Crystal; Functional; Remark; Reaction energy for separately adsorbed reactants and products [eV]
CH3C(CH)O(a) → CH3C(C)O(a) + H(a) on the Ru(10-15) facet; rev-vdW-DF2; not checked against measurements; -0.82